Simulation summary

According to r²SCAN+rVV10, Li3Ca2Cu2As3 [P63/mmc] has a net moment of 0.00 μB per atom.
At the r2SCAN meta-GGA level, Ti2Na2As2O [#139] shows a net moment of 0.00 μB per atom.